[MACE-MPA-0 (machine-learned potential)] copper thiogallate (space group R-3m), neutral gallium vacancy, 28-atom supercell, referenced to the pure elements: defect formation enthalpy ΔHf = 0.92 eV
[r2SCAN] In₂Ga₂AlAs₅ (space group Cm), neutral arsenic vacancy (next to 3 Ga and 1 In), 30-atom supercell, referenced to the pure elements: defect formation enthalpy ΔHf = 3.26 eV
[r²SCAN+SOC] TaNb₃AsP₃ (space group Pmm2), neutral niobium vacancy (next to 4 As and 2 P), 32-atom supercell, referenced to the pure elements (remark: doubtful: it includes the strain energy of another functional's geometry): defect formation enthalpy ΔHf = 3.95 eV
[PBE] A7 elemental antimony, neutral nitrogen interstitial, 32-atom supercell, referenced to the pure elements: defect formation enthalpy ΔHf = 2.07 eV
[PBE] Ga₂Al₄PAs₅ (space group P3m1), neutral aluminum vacancy (site 4 of 4), 36-atom supercell, referenced to the pure elements (remark: doubtful: it includes the strain energy of another functional's geometry): defect formation enthalpy ΔHf = 3.51 eV
[PBE] Si₂GeSn (space group P3m1), neutral hydrogen interstitial, 32-atom supercell, referenced to the pure elements (remark: doubtful: it includes the strain energy of another functional's geometry): defect formation enthalpy ΔHf = 0.95 eV
[r2SCAN] Na₂LiRh₃O₆ (space group C2/m), neutral sodium vacancy, 36-atom supercell, referenced to the pure elements: defect formation enthalpy ΔHf = 2.61 eV
[LDA] trigermanium tetranitride (space group P31c), neutral nitrogen interstitial, 28-atom supercell, N-rich conditions: defect formation enthalpy ΔHf = 4.22 eV
[MACE-MPA-0 (machine-learned potential)] TiTaRu2 (space group Fm-3m), neutral Ru vacancy, 32-atom cell, from the pure elements: defect formation enthalpy ΔHf = 2.02 eV
[MACE-MPA-0 (machine-learned potential)] In2Ga3AlAs6 (space group Cm), neutral In vacancy (site 2 of 2), 36-atom cell, from the pure elements: defect formation enthalpy ΔHf = 2.02 eV
[PBEsol] InGaAlN₃ (space group P3m1), neutral aluminum vacancy (site 2 of 2), 36-atom supercell, referenced to the pure elements: defect formation enthalpy ΔHf = 8.81 eV
[PBEsol+D3(BJ)] wurtzite zinc monosulfide, neutral lithium interstitial, 36-atom supercell, Zn-rich conditions (remark: doubtful: it includes the strain energy of another functional's geometry): defect formation enthalpy ΔHf = 0.48 eV